Simulation summary

tetragonal Sr3Pt4Al4 in I-42m, #121 by HSE → N(E) within ~0.4 eV of EF 0.352 states/eV per atom